Formula, Symmetry, System, Theory, Remark, Result
a parallel bilayer of WSi2N4 sliding from AbBcBbA BcCaCcB to AbBcBbA CaAbAaC stacking, -, "at +2% biaxial strain, sites lettered from the bottom, anions in capitals", r2SCAN+rVV10, not checked against measurements, maximum lateral force per unit area during interlayer sliding 578 MPa; second-order 2D elastic constant C11 of a single sheet 527.5 N/m; second-order 2D elastic constant C12 of a single sheet 128.5 N/m
Cr adsorbed on free-standing monolayer 1T-SnS₂, -, -, DFT-HSE06, "such sites, shapes and spins missed their lab check", "spin magnetic moment per supercell, charge state +2 4 μB; d_NN(Cr–S), q = +2 2.33 Å; h_Cr above the outer atomic plane (q = +2) 1.33 Å; Bader charge of Cr for the defect in charge state +2 1.24 e; spin magnetic moment per supercell, charge state +1 3 μB; d_NN(Cr–S), q = +1 2.31 Å"
wurtzite GaN, P63mc, "Mn on Ga's site next to interstitial F, charge 0, spin 3/2, about Cs symmetry", DFT-HSE06, -, sum of F atomic spin populations 0.00 electrons; sum of Ga atomic spin populations 0.08 electrons; sum of Mn atomic spin populations 3.27 electrons; sum of N atomic spin populations -0.35 electrons
"In₂O₃(111) (bixbyite, hydroxylated, bridging OH: 3.4 nm⁻²)", -, "surface In atom (bonded to 5 O, and to Br of the adsorbate; 1.6 Å below the adsorbate-free surface's top heavy atom) beside reacted HBr (split into Br (on In) and H (on O)), 0.56 nm⁻² coverage", PBEsol ΔSCF on r2SCAN+rVV10 geometries, "its lab check passed, but had no case like this; its calibration, in a metal, may not carry over; other products may be lower", "In 3d5/2 core ionization energy (relative to the vacuum level of the surface with no adsorbate, calibrated using one experimental peak) 448.77 eV"
Gd substituting for Ga at the 180° domain wall on (213̄0) in wurtzite GaN, -, "stepped IDB* (a kink each 2½ cells), propagating through movement of those kinks, net defect charge 0, one defect in each 87 Å² of wall", PBEsol on r2SCAN+rVV10 geometries, not checked against measurements, "barrier to the wall stepping through the defect in the more favourable direction 0.804 eV; ΔE‡ of the domain-wall step through the defect, harder direction 0.820 eV; ΔE_barrier for the DW to pass the defect, overall, easier direction 1.230 eV; overall migration barrier of the domain wall past the defect in the harder direction 1.316 eV; barrier to domain-wall motion in the defect-free reference, same wall area 1.095 eV"
a-GaZnO (Ga:Zn = 1:1), -, "Ga atom (with a share of the trapped electrons; neighbours O at 1.94, 1.95 and 1.95 Å; nearest metal Zn at 2.35 Å; 2.52 Å from the defect) at interstitial H (charge -1; as a hydroxyl; nearest metals Ga at 2.5 Å, Zn at 2.6 Å, Zn at 2.7 Å, Ga at 2.7 Å and Ga at 3.6 Å)", DFT-r2SCAN, "not checked against measurements; a learned potential made the glass; metals trap two of the electrons; includes a lasting rearrangement of the glass; without the cell's charged background, about 0.2 eV higher per unit of positive charge; with the core hole its sign may differ", initial-state Ga 1s core-level binding energy shift relative to the Ga average in the defect-free film 0.22 eV; defect-induced initial-state shift in the Ga 1s binding energy of the same atom 0.40 eV
adsorbate-free Co (0001) facet, -, "C atom (in C6H5S; bonded to H and 2 C, and to Co of the surface; C-C 1.43 to 1.44 Å, C-surface Co 2.04 Å; one of 2 alike) of reacted PhSH (split into C6H5S (on Co) and H (on Co)), 1.19 nm⁻² coverage", r2SCAN ΔSCF on r2SCAN+rVV10 geometries, not checked against measurements; other products may be lower, "core-level C 1s binding-energy shift (relative to C bonded to H and 2 C in gaseous PhSH, C-C 1.39 Å, the higher in binding energy of 2 such, after adding the adsorbate-free surface's work function) -1.06 eV; initial-state part of the C 1s shift (relative to C bonded to H and 2 C in gaseous PhSH, C-C 1.39 Å, the higher in binding energy of 2 such, after adding the adsorbate-free surface's work function) 1.81 eV; final-state (screening) part of the C 1s shift (relative to C bonded to H and 2 C in gaseous PhSH, C-C 1.39 Å, the higher in binding energy of 2 such, after adding the adsorbate-free surface's work function) -2.87 eV"
"amorphous Si₂N₂O surface with 1.7 NH₂/nm², 3.4 OH/nm² and 3.4 NH/nm²", -, "etch step (*NH)(*O)SiF2 + HF(g) + HF(g) → (*O)SiF3···*NH2 + HF(g) (HF adding across the Si-N back bond, with a second HF as the proton's relay; once the site has reacted with 1 HF), at the Si initially coordinated to two F (1.58, 1.60 Å), one O (1.62 Å) and one N (1.68 Å), 1.18 nm² surface cell", transition-state theory on rev-vdW-DF2//r2SCAN+rVV10, "r2SCAN+rVV10 missed its lab check on barriers; a higher saddle may lie on the way; a proton is already shared or passed in the adsorbed state; its edge-sharing tetrahedra may be unusually reactive; one patch of a glass that a learned potential made; one site of one small amorphous model; the surface is metastable, as it has a lower form", log10 of the rate constant in s⁻¹ for passage from the adsorbed state through the TS at 25 °C -9.4; log10 of the rate constant in s⁻¹ for passage from the adsorbed state through the TS at 250 °C -0.2; log10 of the rate constant in s⁻¹ for passage from the adsorbed state through the TS at 600 °C 4.7
Ir, "Fm3̄m, No. 225", "Pt_Ir at the 60° 1/2⟨110⟩ dislocation, Burgers vector b = 1/2⟨110⟩, ξ = ⟨110⟩, glide on (111), linear defect density of 1 per 8.1 Å", DFT-PBEsol, -, distance of the lowest-energy site from the dislocation core centre 3.7 Å
body-centered tetragonal NbO₂, "I4₁/a, No. 88", "hydrogen at an interstitial site, at the chemical-potential limit giving the lowest formation energy, Δμ(H) = -0.71 eV (elemental reference)", r2SCAN with HSE06 band edges, a lower state may be missing; not checked against measurements, formation energy at the VBM for charge state +1 0.48 eV; formation energy ΔE_f with the Fermi level at the center of the bandgap 1.23 eV
"ZrO₂, tetragonal, S.G. P42/nmc", -, "coherent with the (011) plane of the polar phase at +2% biaxial strain, in its own most stable orientation", DFT (LDA), not checked against measurements, "pseudocubic lattice parameter, shortest axis 5.034 Å; b_pc (a_pc ≤ b_pc ≤ c_pc) 5.034 Å"
V_O–NH complex near the a-SiO₂/a-InGaZnO₄ interface (model 2), -, 2.3 Å from interface 1 on the amorphous InGaZnO₄ side, DFT-r2SCAN, one site in one model; the passivant doesn't stay bonded at the defect; the defect moves or rebonds away from this site; this method missed its lab check, "O-H bond length, charge state +5 0.982 Å; harmonic O-H stretching-mode wavenumber (q = +5) 3433 1/cm; anharmonic O-H stretch LVM frequency, charge state +5 3183 1/cm; harmonic ω(O-D) at charge state +5 2499 1/cm; anharmonic ν(O-D), q = +5 2367 1/cm"
a-GaZnO (Ga:Zn = 2:1), -, "Zn atom (bonded to 4 O; 3.96 Å from the defect) at an O vacancy holding one H (charge -1; as H on metal; the missing O was bonded to 2 Ga and 1 Zn; nearest metals Ga at 1.4 Å, Zn at 1.8 Å, Ga at 2.2 Å, Ga at 3.1 Å and Ga at 3.2 Å)", DFT-r2SCAN, "not checked against measurements; a learned potential made the glass; metals trap two of the electrons; without the cell's charged background, about 0.2 eV higher per unit of positive charge; with the core hole its sign may differ", initial-state Zn 1s core-level binding energy shift relative to the Zn average in the defect-free film -0.17 eV; defect-induced initial-state shift in the Zn 1s binding energy of the same atom 0.32 eV
β-Si3N4(0001) with 6.0 NH2 and 6.0 NH per nm², -, "band of the scissor of CH2 bonded to C and Ru (mixed with the antisymmetric deformation of CH3 bonded to C; 2 modes per cell) at the reacting site after the step Ru(dmbd)(CO)3 → Ru(dmbd)(CO)2* + CO (dmbd = 2,3-dimethylbutadiene), 1.5 nm² cell", r2SCAN+rVV10, such values missed their lab check in r2SCAN+rVV10; the product may have lower forms, intensity-weighted ⟨ν̃_harm⟩ 1486 1/cm
B₂Zr, "P6/mmm, No. 191", "AlB₂-type phase, stretched in the [0001] direction under uniaxial stress conditions", DFT-r2SCAN, -, lateral strain in the [21̄1̄0] direction at 15% elongation -2.2 %; lateral strain in the [21̄1̄0] direction at 17.5% elongation -2.4 %; lateral strain in the [21̄1̄0] direction at 20% elongation -2.6 %; lateral strain in the [21̄1̄0] direction at 22.5% elongation -2.8 %; lateral strain in the [21̄1̄0] direction at 25% elongation -3.0 %; lateral strain in the [21̄1̄0] direction at 27.5% elongation -3.2 %
"dangling bond on a Si atom bonded to three Si, with added O, near the interface of nitrided SiO₂ on Si(001)", -, "located in Si, interface 1 at a distance of 1.4 Å", DFT-r2SCAN, "one site in one model; the site was built around H, so may be tight; a lower structure may be missing; the passivant also bonds to other atoms; not checked against measurements", "energy required to remove the O atom to a free neutral atom at fixed defect charge -1 6.20 eV; binding energy relative to an isolated O atom with the Fermi level at the Si valence band maximum (positive = bound) 5.63 eV; E_bind (isolated O atom reference, E_F = E_V + E_g/2 of Si, > 0 if bound) 6.01 eV; energy required to remove O as a free atom with E_F at the bottom of the Si conduction band 6.20 eV"